[r2SCAN+D3(BJ)] ZrSSe (C2/m), on the lattice of SnSSe: computed electronic band gap = 0.84 eV; vs expt.: ZrSSe (P-3m1): band gap = 1.46 eV (single crystal, n-type, approximate)
[vdW-DF-cx] elemental sulfur (P3₁21): computed electronic band gap = 1.75 eV; vs expt.: S (orthorhombic, Fddd): band gap = 2.6 eV